Computed values

Crystal; Symmetry; System; Functional; Result
NiPtO4; -; freestanding sheet, under an in-plane biaxial strain of +4%; DFT (PBE); "energy relative to the unstrained cell 40.28 meV/atom; mean in-plane stress, positive in tension 5.777 N/m"
Pb2ZrTiO6; I4/m, No. 87; +1.6% (001) biaxial strain, out-of-plane dimension fixed; DFT (PBEsol); "energy relative to the unstrained cell 7.078 meV/atom; mean in-plane stress, positive in tension 5.699 GPa"
willemite-II Si3N4; I-43d, No. 220; -1.5% (001) biaxial strain, out-of-plane dimension fixed; MACE-MPA-0 (machine-learned potential); "energy relative to the unstrained cell 8.120 meV/atom; mean in-plane stress, positive in tension -9.135 GPa"
YScAl2O6; P-3m1, No. 164; +2.4% (10-10) biaxial strain, out-of-plane dimension fixed; DFT (PBEsol); "energy relative to the unstrained cell 16.15 meV/atom; mean in-plane stress, positive in tension 9.609 GPa"